Simulation summary

Calculations on the reaction La-O + H2 → La-H + H-O of one molecule with one La-O bond in La2O3 (amorphous) (at one 2.39 Å bond picked for a low transition state and for a low product, with the attacked La bonded to 6 O, and the leaving O to 3 La at angles of 105° and 106° to the bond, at the transition state) with r2SCAN+rVV10 (remark: a learned potential made the glass; the attacked bond doesn't fully break) yield a Bader charge on the attacked La atom of 2.09 e, a Bader charge on the leaving O atom of -1.32 e, a Bader charge of the molecule's attacking hydrogen of -0.41 e and a Bader charge on the transferred H atom of 0.30 e.
With r2SCAN+rVV10, we obtain for the reaction La-O + H2 → La-H + H-O of one molecule with one La-O bond in LaAlO3 (amorphous) (one 2.68-Å bond chosen as typical, the La under attack bonded to 6 O, the departing O to 1 Al and 3 La at 92°, 100° and 141° to that bond, in the reacted structure) (remark: a learned potential made the glass; other bonds change too; the attacked bond doesn't fully break) a Bader charge on the attacked La atom of 2.13 e, a Bader charge on the leaving O atom of -1.46 e, a Bader charge of the molecule's attacking hydrogen of -0.60 e and a Bader charge on the transferred H atom of 0.61 e.